{"formula": "ordered ZnTe₀.₅Se₀.₅", "sg": "Cm, No. 8", "xc": "MACE-MPA-0 (machine-learned potential)", "heat of formation [eV/atom]": -0.5}
{"formula": "yttrium gold germanide YAu₂Ge₂", "sg": "I4/mmm, No. 139", "xc": "PET-OMAD-S (machine-learned potential)", "lowest zone-center optical phonon frequency (negative if imaginary) [cm⁻¹]": -32.95}